Calculated properties

Formula	System	Theory	Remark	Result
clean (0001) face of Al2O3 in the alpha phase	surface O atom (bonded to Al, and to Si of the adsorbate; 2.1 Å above the adsorbate-free surface's top heavy atom) beside reacted SiI4 (split into I3Si (on Al and O) and I (on Al)), surface coverage 0.73 nm⁻²	r2SCAN ΔSCF on r2SCAN+rVV10 geometries	its lab check passed, but had no case like this; other products may be lower	core-level O 1s binding energy (from the vacuum level of the adsorbate-free surface, calibrated to one measured line) 536.42 eV; core-level O 1s binding-energy shift (relative to the substrate's own line) 1.08 eV; initial-state part of the O 1s shift (relative to the substrate's own line) 1.09 eV; final-state (screening) part of the O 1s shift (relative to the substrate's own line) -0.01 eV
α-cristobalite SiO2(101) with 4.9 single silanols per nm²	surface O atom (bonded to Si, and to Si of the adsorbate; 0.3 Å below the adsorbate-free surface's top heavy atom) beside the adsorbed product of the step O-Si(nPr)Cl2* + H → O-Si(nPr)Cl* + HCl (earlier: Si(nPr)Cl3 binds at O-H and loses Cl as HCl), coverage 0.61 per nm²	PBEsol ΔSCF on r2SCAN+rVV10 geometries	its lab check passed, but had no case like this; the product may have lower forms	core-level O 1s binding energy (from the vacuum level of the adsorbate-free surface, calibrated to one measured line) 537.82 eV; core-level O 1s binding-energy shift (relative to the substrate's own line) -0.12 eV
amorphous InGaZnO4 with 6.9 OH per nm²	surface O atom (bonded to H and Ga, and to Si of the adsorbate; donating an H bond to O; 0.3 Å above the adsorbate-free surface's top heavy atom) beside intact adsorbed SiMe3Cl, coverage 0.86 per nm²	r2SCAN ΔSCF on r2SCAN+rVV10 geometries	its lab check passed, but had no case like this; one small patch, and a learned potential made the glass; the surface is metastable, as it has a lower form; partly dissociated, with a bond stretched by over 18%; at best metastable, as a reacted form is lower	core-level O 1s binding energy (from the vacuum level of the adsorbate-free surface, calibrated to one measured line) 537.46 eV; core-level O 1s binding-energy shift (relative to the substrate's own line) 2.91 eV; initial-state part of the O 1s shift (relative to the substrate's own line) 1.59 eV; final-state (screening) part of the O 1s shift (relative to the substrate's own line) 1.32 eV
bare AlN (10-10) substrate	O atom (in ClMoO2; bonded to Mo) of the adsorbed product of the step MoO2Cl2 → MoO2Cl* + Cl*, surface coverage 1.08 nm⁻²	HSE06 ΔSCF on r2SCAN+rVV10 geometries	its lab check passed, but had no case like this; the product may have lower forms	core-level O 1s binding energy (from the vacuum level of the adsorbate-free surface, calibrated to one measured line) 535.66 eV
amorphous HfO2 with 6.7 OH per nm²	surface O atom (bonded to 2 H and Hf; donating an H bond to O; 1.1 Å below the adsorbate-free surface's top heavy atom) beside intact adsorbed TaCl5, coverage 0.84 per nm²	r2SCAN ΔSCF on r2SCAN+rVV10 geometries	its lab check passed, but had no case like this; one small patch, and a learned potential made the glass; a bond of the surface opens	core-level O 1s binding energy (from the vacuum level of the adsorbate-free surface, calibrated to one measured line) 538.08 eV; core-level O 1s binding-energy shift (relative to the substrate's own line) 3.73 eV; initial-state part of the O 1s shift (relative to the substrate's own line) 2.10 eV; final-state (screening) part of the O 1s shift (relative to the substrate's own line) 1.63 eV
O(2×2)/Ru(0001) surface with hcp-site O at 1/4 ML coverage	O atom (bonded to 3 Ru of the surface; one of 2 alike) of reacted RuO4 (split into O2Ru (on Ru) and 2 × O (on Ru)), surface coverage 0.99 nm⁻²	RPBE ΔSCF on r2SCAN+rVV10 geometries	its lab check passed, but had no case like this; other products may be lower	core-level O 1s binding energy (from the Fermi level, calibrated to one measured line) 530.10 eV
bare Si0.5Ge0.5(100), with buckled dimers (p(2×2))	O atom (bonded to C, and to Si of the surface) of intact adsorbed acetic acid, coverage 0.82 per nm²	r2SCAN ΔSCF on r2SCAN+rVV10 geometries	one random arrangement of the alloy; less sure, as electrons probably drifted into a level that the hole pulls down	core-level O 1s binding energy (from the vacuum level of the adsorbate-free surface, calibrated to one measured line) 538.72 eV
Si(001)/SiO2/ZrO2 stack	mean line of the regular O atoms inside the amorphous ZrO2 in a stack	HSE06 ΔSCF	one small model of the interface; includes this model's interface dipole	core-level O 1s binding energy (from the valence band maximum of Si, calibrated to one measured line) 530.40 eV
TiN(111)/orthorhombic Hf0.5Zr0.5O2/TiN(111) stack with 5.6 additional O atoms per nm²	O atom (bonded to 2 Zr at 2.13 to 2.16 Å and 2 Hf at 2.17 to 2.22 Å; 2.9 Å from the defect's centre; 4.3 Å into the orthorhombic Hf0.5Zr0.5O2 from the electrode's outer plane that the polarization points towards) at C on O's site (1.4 Å outside the electrode's outer plane that the polarization points towards) in a stack	LAK ΔSCF on r2SCAN geometries	atoms' shifts narrowly missed their lab check; one small model of the interface; the oxide has a head-to-head domain wall; the oxide's binding energies are probably too high	core-level O 1s binding energy (from the Fermi level, calibrated to one measured line) 531.59 eV
hydroxylated monoclinic ZrO2(-111), with 4.5 bridging OH per nm²	surface O atom (bonded to 2 H and Zr; donating an H bond to O, donating an H bond to S; 0.6 Å above the adsorbate-free surface's top heavy atom) beside reacted H2S (split into SH (on Zr) and H (on O)), coverage 0.75 per nm²	PBEsol ΔSCF on r2SCAN+rVV10 geometries	its lab check passed, but had no case like this; other products may be lower	core-level O 1s binding energy (from the vacuum level of the adsorbate-free surface, calibrated to one measured line) 537.74 eV; core-level O 1s binding-energy shift (relative to the substrate's own line) 2.91 eV
clean Mo(110) surface	O atom (bonded to Ru) of intact adsorbed RuO4, surface coverage 0.89 nm⁻²	r2SCAN ΔSCF on r2SCAN+rVV10 geometries	its lab check passed, but had no case like this; partly dissociated, with a bond stretched by over 18%; at best metastable, as a reacted form is lower; a charge-transfer final state, so the main line may lie higher	core-level O 1s binding energy (from the Fermi level, calibrated to one measured line) 529.98 eV
clean Pd(111) surface	O atom (in ClMoO2; bonded to Mo) of the adsorbed product of the step MoO2Cl2 → MoO2Cl* + Cl*, surface coverage 0.95 nm⁻²	r2SCAN ΔSCF on r2SCAN+rVV10 geometries	its lab check passed, but had no case like this; the product may have lower forms	core-level O 1s binding energy (from the Fermi level, calibrated to one measured line) 529.51 eV